Compound	Case	Theory	Remark	Areal energy density of the domain wall [mJ/m²]	Domain-wall migration barrier for a one-step shift of the whole wall, with O staying in its cation tetrahedron [mJ/m²]
180° domain wall of (100) orientation in HfO$_{2}$ in its polar orthorhombic Pca2_1 structure	with the tetragonal pattern kept and the polar layers in register, strained across the polar axis by +3% along a and 0% along b	HSE06 on r2SCAN+rVV10 geometries	not checked against measurements	191.5	119.2